Simulation summary

We ran r2SCAN+DMFT at 600 K, paramagnetic on La2Ir2O7 (space group Fd-3m) (double counting: following, kelvin: 600) and found that its paramagnet's gap by DMFT is 0.0 eV.
When Fe3MnSiTe2Cl2 (space group No. 156) (double counting: fixed, kelvin: 600) is calculated with r2SCAN+DMFT at 600 K with a fixed double counting, paramagnetic, the paramagnet's gap by DMFT is 0.0 eV, the paramagnet's largest lasting local moment along one axis by DMFT is 4.79 μB and the largest instantaneous local moment along one axis by DMFT is 4.81 μB.
When ScMn6Ge6 (space group P6/mmm) (double counting: fixed, kelvin: 600) is calculated with r2SCAN+DMFT at 600 K with a fixed double counting, paramagnetic, the paramagnet's gap by DMFT is 0.0 eV.
We ran r2SCAN+DMFT at 600 K with a fixed double counting, paramagnetic on L10 NiPt (space group P4/mmm) (double counting: fixed, kelvin: 600) and found that its paramagnet's gap by DMFT is 0.0 eV. Measurements on Pt0.5Ni0.5 (alloy, disordered fcc, Fm-3m) find a band gap of 0 eV (a metal, no gap).
When Co6GeB2 (space group No. 71) (double counting: fixed, kelvin: 600) is calculated with r2SCAN+DMFT at 600 K with a fixed double counting, paramagnetic, the paramagnet's gap by DMFT is 0.0 eV and the paramagnet's largest lasting local moment along one axis by DMFT is 0.42 μB.
When PbVO3 (space group P4mm) (double counting: following, kelvin: 300) is calculated with PBEsol+DMFT at 300 K, paramagnetic, the paramagnet's gap by DMFT is 0.5 eV, the paramagnet's largest lasting local moment along one axis by DMFT is 1.01 μB and the largest instantaneous local moment along one axis by DMFT is 1.57 μB.
We ran r2SCAN+DMFT at 600 K, paramagnetic on perovskite VCdO3 (space group No. 62) (double counting: following, kelvin: 600) and found that its paramagnet's gap by DMFT is 0.0 eV.
When NaWO3 (space group C2/m) (u: 4.0, double counting: following, kelvin: 600) is calculated with r2SCAN+DMFT at 600 K with U = 4 eV, paramagnetic, the paramagnet's gap by DMFT is 0.0 eV, the mass enhancement by DMFT is 1.16, the electronic heat capacity coefficient γ by DMFT, per formula unit is 2.4 mJ/(mol K²), the paramagnet's largest lasting local moment along one axis by DMFT is 0.14 μB and the largest instantaneous local moment along one axis by DMFT is 1.56 μB.